DFT results

formula	space group	method	magnetic moment per atom [μB per atom]
LaCBr	No. 12	r2SCAN+rVV10	0.0
sulvanite-type copper tantalum selenide	-	r2SCAN+rVV10	0.0